Within HSE06 on r2SCAN geometries, an In atom (bonded to 6 O; 2.66 Å from the defect) at interstitial H (charge +1; as a hydroxyl; nearest metals Zn at 2.4 Å, Zn at 2.5 Å, Zn at 2.5 Å, In at 2.7 Å and Ga at 2.9 Å) in amorphous InGaZnO$_{4}$ (remark: such values missed their lab check, which had only other elements; a learned potential made the glass) is found to have a ¹¹⁵In quadrupolar coupling constant C_Q of -250 MHz.
An In atom (with a share of the trapped electrons; neighbours O at 2.08, 2.20 and 2.32 Å; nearest metal Zn at 2.61 Å; 1.65 Å from the defect) at an O vacancy (charge 0; the missing O was bonded to 2 In and 2 Zn; nearest metals Zn at 1.6 Å, In at 1.7 Å, In at 2.4 Å, Zn at 2.4 Å and Zn at 3.7 Å) in amorphous In-Ga-Zn-O (In:Ga:Zn = 2:1:3) was studied in DFT (r2SCAN) (remark: such values missed their lab check, which had only other elements; a learned potential made the glass), where its ¹¹⁵In quadrupolar coupling constant C_Q equals -446 MHz and its quadrupolar asymmetry equals 0.27.